DFT results

[PET-OMat-S (machine-learned potential)] RuCoNiSi6 (Imm2, orthorhombic), +0.5% biaxial strain in the (001) plane: volume = 13.9 A^3/atom
[PET-OMat-S (machine-learned potential)] RuNiCu3 (I4mm, tetragonal), -1.6% biaxial strain in the (110) plane: energy relative to the unstrained structure = 3.651 meV/atom, average in-plane stress (tensile positive) = -3.157 GPa
[rev-vdW-DF2] SbI3 (P63), -2.4% uniaxial strain along [11-20]: hole conductivity effective mass (directional harmonic mean) = 4.161 mₑ, energy relative to the unstrained structure = 1.707 meV/atom, tension-positive uniaxial stress = -0.546 GPa
[r2SCAN] GeSi7 (C2/m, monoclinic), +0.75% biaxial strain in the (010) plane: lattice parameter a = 25.51 Å, lattice parameter b = 3.853 Å, unit-cell parameter c = 6.745 Å, density ρ = 2.708 g/cm3, average nearest-neighbor distance = 2.367 Å, shortest bond length from Ge to its first coordination sphere = 2.391 Å
[PBE] Dy3Co6Sn5 (Immm, orthorhombic): formation energy = -0.35 eV/atom
[r2SCAN] TaNb2Co3 (P4/mmm, tetragonal), spins ferromagnetic: DOS within ~0.4 eV of E_F = 0.463 states/eV per atom, spin polarisation of the electronic states near the Fermi level = 38.30 %, maximum local spin moment = 1.662 Bohr magnetons
[PET-OMat-S (machine-learned potential)] TiWRuAg (P4mm, tetragonal): volume = 16.3 A^3/atom
[PET-OMat-S (machine-learned potential)] FePt2Ni3 (P4/mmm), +2% biaxial strain in the (001) plane: energy relative to the unstrained structure = 4.994 meV/atom, average in-plane stress (tensile positive) = 2.835 GPa
[MACE-MPA-0 (machine-learned potential)] Hf3Ge2 (P4/mbm): formation energy = -0.71 eV/atom
[GW (G₀W₀@PBE)] CdI2-type MgI2: calculated lowest direct bandgap = 5.446 eV
[SCAN] rutile HfO2 (remark: doubtful: it includes the strain energy of another functional's geometry): formation energy = -3.89 eV/atom; vs expt.: HfO2 (phase not stated): formation enthalpy -273.6 kcal/mol (298.15 K, combustion calorimetry)
[r2SCAN] Nb3AsP2 (Cm, monoclinic): lattice parameter a = 12.04 Å, lattice parameter b = 3.389 Å, unit-cell parameter c = 10.09 Å, density ρ = 6.984 g/cm3, average nearest-neighbor distance = 2.547 Å, lattice parameter β (conventional cell) = 106.2 °